{"compound": "Zn₅S₄Te", "space_group": "I4̄m2, No. 119", "method": "GGA-PBEsol", "bulk modulus [GPa]": 71}
{"compound": "Be4HgS5", "space_group": "R3m", "method": "GGA-PBEsol", "bulk modulus [GPa]": 86}
{"compound": "Mg₂SnGeP₄", "space_group": "I4̄, No. 82", "method": "GGA-PBEsol", "bulk modulus [GPa]": 64}
{"compound": "Sn₃SiGe", "space_group": "R3m, No. 160", "method": "GFN1-xTB (tight binding)", "bulk modulus [GPa]": 64}
{"compound": "LiAlTe₂O₈", "space_group": "C2/m, No. 12", "method": "SevenNet-0+D3(BJ) (machine-learned potential)", "bulk modulus [GPa]": 48}
{"compound": "W", "space_group": "Pm-3n", "method": "PET-OMAD-S (machine-learned potential)", "bulk modulus [GPa]": 305, "measured": "W (bcc, Im-3m): bulk modulus 300 GPa (single crystal, 298 K, derived from measured single-crystal elastic constants)"}
{"compound": "Pd-Cu compound Pd₄Cu₃", "space_group": "R3, No. 146", "method": "EAM (force field)", "bulk modulus [GPa]": 161}
{"compound": "tin lead telluride (Sn₃PbTe₄)", "space_group": "Pm3̄m, No. 221", "method": "GGA-PBEsol", "bulk modulus [GPa]": 47}
{"compound": "lithium aluminum iodide (LiAlI₄)", "space_group": "I4̄, No. 82", "method": "N12", "remark": "doubtful: it relaxed to a cell whose proportions differ from the given one's by over 8%", "bulk modulus [GPa]": 2}
{"compound": "Pb2SeTe", "space_group": "R-3m", "method": "GGA-PBEsol", "bulk modulus [GPa]": 49}
{"compound": "Sc2CoAl8", "space_group": "P4/mmm", "method": "MACE-MPA-0 (machine-learned potential)", "bulk modulus [GPa]": 104}
{"compound": "Cs2Au2Se3S", "space_group": "Amm2", "method": "PET-OMat-S (machine-learned potential)", "bulk modulus [GPa]": 18}
{"compound": "iron gallium telluride (FeGa₂Te₄)", "space_group": "P4̄2m, No. 111", "method": "MACE-MPA-0 (machine-learned potential)", "remark": "not the ground state", "bulk modulus [GPa]": 34}
{"compound": "B2Cl3I3", "space_group": "P-6", "method": "optPBE-vdW", "bulk modulus [GPa]": 6}
{"compound": "gadolinium gallium oxide (GdGaO₃)", "space_group": "R3c, No. 161", "method": "HSE", "bulk modulus [GPa]": 149}
{"compound": "Rh-Pd-Al compound Rh₂PdAl", "space_group": "P4/mmm, No. 123", "method": "MACE-MPA-0 (machine-learned potential)", "bulk modulus [GPa]": 188}
{"compound": "yttrium indium gallium nitride (YIn₂GaN₄)", "space_group": "Pmm2, No. 25", "method": "PET-OMAD-S (machine-learned potential)", "bulk modulus [GPa]": 132}
{"compound": "Ag₂CdSiTe₄", "space_group": "I4̄2m, No. 121", "method": "MACE-MPA-0 (machine-learned potential)", "bulk modulus [GPa]": 37}
{"compound": "AgLaRu2Ge2", "space_group": "P4mm", "method": "PET-OMat-S (machine-learned potential)", "bulk modulus [GPa]": 98}
{"compound": "thallium silver indium chloride (TlAg₂InCl₆)", "space_group": "R3̄, No. 148", "method": "GGA-PBEsol", "bulk modulus [GPa]": 18}
{"compound": "SiGe", "space_group": "P-6m2", "method": "GGA-PBEsol", "bulk modulus [GPa]": 81}
{"compound": "delafossite ScCuO₂", "space_group": "R3̄m, No. 166", "method": "r²SCAN", "bulk modulus [GPa]": 149}
{"compound": "KBaV2O6", "space_group": "Fm-3m", "method": "HSE", "bulk modulus [GPa]": 204}
{"compound": "tantalum chromium carbide (TaCrC)", "space_group": "P3m1, No. 156", "method": "MACE-MPA-0 (machine-learned potential)", "bulk modulus [GPa]": 222}
{"compound": "Ca₄SiGeO₈", "space_group": "F222, No. 22", "method": "rigid-ion Morse (force field)", "bulk modulus [GPa]": 96}
{"compound": "Zn6HfO8", "space_group": "Fm-3m", "method": "optPBE-vdW", "bulk modulus [GPa]": 133}
{"compound": "In4Ga2P5As", "space_group": "P3m1", "method": "GGA-PBEsol", "bulk modulus [GPa]": 68}
{"compound": "Ba-Ni-Ag compound BaNi₃Ag₂", "space_group": "P6/mmm, No. 191", "method": "HSE", "remark": "doubtful: a missing or small moment may come from starting with too little spin, or none", "bulk modulus [GPa]": 84}
{"compound": "titanium gallium boride (TiGaB)", "space_group": "P6̄m2, No. 187", "method": "LDA", "bulk modulus [GPa]": 180}
{"compound": "Ba2AuCu", "space_group": "Fm-3m", "method": "GGA-PBEsol", "bulk modulus [GPa]": 34}
{"compound": "niobium cobalt ruthenium silicide (NbCoRuSi₂)", "space_group": "I4̄m2, No. 119", "method": "HSE", "bulk modulus [GPa]": 228}
{"compound": "Ti3Mn2Fe", "space_group": "P4/mmm", "method": "GGA-PBEsol", "bulk modulus [GPa]": 189}